Task: estimate the r2SCAN on r2SCAN+rVV10 geometries result for a surface Co atom (bonded to H and 9 Co; level with the adsorbate-free surface's top heavy atom; one of 2 alike) beside the adsorbed product of the step EtSH → SEt* + H* (EtSH dissociates at a bond to H) on bare Co(0001) (coverage 1.19 per nm²) (remark: the product may have lower forms).
Answer: Bader effective charge of cobalt in the ground state 0.05 e, Q_Bader of Co (final state, incl. core-hole charge) -0.06 e, ground-state local spin moment of Co 1.79 μB and spin moment on the cobalt atom in the core-hole final state 0.48 μB